First-principles data

PtPd₃Sb [C2/m], In on the Pd site (next to 6 Pd, 1 Pt and 5 Sb), 1 in 18 / DFT (r2SCAN) / substitution energy: 0.17 eV
Ca₄Ag₂InGa [R3̄m] / DFT (PBEsol) / lowest ω_opt(Γ) (< 0 if imaginary): 55.97 1/cm
Ni₂Se₃ [R3̄c], neutral vacancy on the Se sublattice, 30-atom cell, Ni-rich / vdW-DF-cx (remark: doubtful: it includes the strain energy of another functional's geometry) / defect formation enthalpy ΔH_f: 1.39 eV
A15 Mo₃Ge [Pm3̄n], Li on the Mo site, 1 in 24 / DFT (LDA) (remark: doubtful: it includes the strain energy of another functional's geometry) / substitution energy: 0.75 eV